Calculated properties

| Compound | Space group | Case | Theory | Remark | Result |
|---|---|---|---|---|---|
| Ca2PdO3 | Immm | on the lattice of Sr2PdO3 | DFT-LDA | doubtful | electronic density of states near the Fermi level (within about 0.2 eV) 0.133 states/eV per atom |
| ordered Ga₀.₅In₀.₅N | P4/mmm | at a pressure of 3 GPa | MS2 | doubtful | electronic density of states near the Fermi level (within about 0.2 eV) 0.077 states/eV per atom |
| In4Al2N5P | Cm | +3.6% biaxial strain in the (001) plane | GGA-PBEsol | - | distance from indium to the furthest atom in its first coordination sphere 2.450 Å; relative change in the (001) interplanar spacing -2.516 % |
| Sr₂ZrHfO₆ | I4/m | - | RPBE | doubtful: it includes the strain energy of another functional's geometry | relative energy vs. the P4/mmm polymorph -29.16 meV/atom |
| AlB₂As₃ | P6̄m2 | at a pressure of 8 GPa | optB88-vdW | - | electronic density of states near the Fermi level (within about 0.4 eV) 0.262 states/eV per atom |
| Mn₄FeGaO₇ | P6₃/mmc | - | r²SCAN | - | largest local magnetic moment (spin contribution) 4.450 Bohr magnetons |
| Al₇Ga₂P₃As₆ | Cm | uniaxial [100] strain of -1.5% | GGA-PBEsol | - | volume 21.8 Å3/atom |
| Si₁₁C | Cm | sheared by +4.5% between the [010] and [001] axes | WC | - | electronic density of states near the Fermi level (within about 0.4 eV) 0.087 states/eV per atom |